Interstitial B in diamond cubic Si (space group Fd-3m) (net spin 1 μB at charge 0 and 0 μB at charge -1) was studied in HISS (remark: one charge is never the lowest (negative U); such values missed their lab check), where its classical (Franck-Condon) emission energy for radiative electron capture at charge 0 equals 0.13 eV, its Franck-Condon photoionization energy for electron release from charge -1 equals 0.70 eV, its vertical PL energy, valence band hole captured by the defect at q = -1 equals 0.72 eV and its vertical absorption energy for exciting a valence band electron to the defect at charge 0 equals 1.29 eV.